Simulation summary

DFT (r2SCAN) run on Mn3P4Rh3Sc (P-6m2) finished: compression modulus = 140 GPa
r2SCAN shifted to the HSE06 gap run on Ca3GeN3 (R-3) finished: refractive index extrapolated to infinite wavelength = 2.38, ε_inf = 5.68, real part of the complex refractive index at 589 nm = 2.58, long-wavelength birefringence = 0.188, optical anisotropy Δn (589 nm) = 0.447, optical absorption edge at 1 μm⁻¹ (direct transitions only) = 1.67 eV